CsLu3O5 (Pmmm) | r²SCAN+rVV10 | total magnetic moment per atom: 0.00 μ_B/atom
RbAu (Fm-3m) | HSEsol | total magnetic moment per atom: 0.00 μ_B/atom
Ce2CrMoO6 (P21/c) | r2SCAN meta-GGA | total magnetic moment per atom: 0.20 μ_B/atom
NbMn6Ge6 (Immm) | r2SCAN meta-GGA | total magnetic moment per atom: 1.05 μ_B/atom